Formula  Symmetry  Case  Functional  Remark  Result  experiment
Mg4CdHgO6  P2/m  -  HSE06@PBE  -  theoretical band gap 2.67 eV  -
Si5CGe4  R3m, rhombohedral  (0001) biaxial strain, ε = +3%  PBEsol  -  atomic volume 19.9 Å3/atom  -
NbTa4C5  R-3m, rhombohedral  (0001) plane strained biaxially by +3%, remaining dimensions unchanged  optB88-vdW  -  theoretical band gap 0.00 eV  -
InN  P-6m2, hexagonal  -  PBE  -  formation enthalpy 0.69 eV/atom  InN (P63mc): formation enthalpy = -4.8 kcal/mol (298 K)
Zr2HfN3  P-6m2, hexagonal  (0001) biaxial strain, ε = +1%  PBEsol  -  out-of-plane strain normal to (0001) -0.437 %  -
WMoS4  -  2D slab  r2SCAN  -  theoretical band gap 1.83 eV  -
NiRuSi4  R-3m, rhombohedral  -  MACE-MPA-0 (machine-learned potential)  -  single-crystal elastic constant C44 32.45 GPa; Poisson's ratio from the Hill-averaged bulk and shear moduli 0.449; polycrystalline longitudinal elastic wave velocity vl 5.830 km/s; polycrystalline shear wave velocity 1.777 km/s; Debye characteristic temperature from elastic data 248.1 K  -
Al4AgNi3  Cmmm, orthorhombic  -  PW91  -  DOS within ~0.2 eV of EF 0.326 states/eV per atom  -
rutile TiO2  P42/mnm, tetragonal  -  PBEsol  -  formation enthalpy -3.14 eV/atom  formation enthalpy = -944.75 kJ/mol (rutile, 298.15 K, oxygen combustion calorimetry)
GaInS2  -  2D slab, lattice parameters set to InGaSe2 values  PBEsol  -  mean distance to the closest neighbouring atom 2.472 Å; thickness d from the bottommost to the topmost atom 4.744 Å; mean bond length between the S site and its 3 nearest neighbours 2.472 Å  -
GeBiSbTe4  -  2D slab  LDA  doubtful  ionization potential 5.12 eV  -
CuPt-ordered AlInP2  -  -  PBE  -  atomic volume 23.5 Å3/atom  -